{"formula": "F⁻-induced Ge–O bond scission in the SiGe model cluster GeH2(SiH3)-OH in water", "case": "associative pathway, 3 additional explicit waters, etchant concentration 1 mol/L", "xc": "ωB97M-V/SMD//B3LYP-D4", "remark": "this method missed its lab check; no saddle was found, so a constrained structure stands in for it", "electronic energy of the first transition state (Ge-F bond formation) relative to the separated reactants [kJ/mol]": -0.4, "electronic energy of TS2 (Ge-O bond cleavage and H transfer) relative to the separated reactants [kJ/mol]": 31.1}